First-principles data

Compound  Symmetry  Theory  Refractive index n  Δn  observed
β-GaS  No. 194  r²SCAN, of the electrons alone  2.355  0.408  refractive index 2.715 (at 633 nm)